## BiCl2F in P4/mmm
r2SCAN meta-GGA results
mass density: 3.773 g/cc
average nearest-neighbor distance ⟨d_NN⟩: 2.477 Å
mean interatomic distance between fluorine and its 2 nearest neighbouring atoms: 2.251 Å
mean interatomic distance between chlorine and its 2 nearest neighbouring atoms: 2.702 Å